silicon carbide (#216), S substituting for C at an intrinsic stacking fault (ISF) on (111), 0 charge state, referenced to the corresponding site in the bulk / r²SCAN (VASP) (remark: not checked against measurements; the charge may not stay on the guest) / site energy (0.3 Å from the fault's middle towards the anion face, in hexagonal stacking) 0.802 eV / site energy (2.2 Å from the fault's middle towards the cation face, in hexagonal stacking) 0.488 eV / site energy (2.8 Å from the fault's middle towards the anion face, in cubic stacking) 0.562 eV / site energy (4.7 Å from the fault's middle towards the cation face, in cubic stacking) 0.199 eV / site energy (12.3 Å from the fault's middle towards the cation face, in cubic stacking) -0.004 eV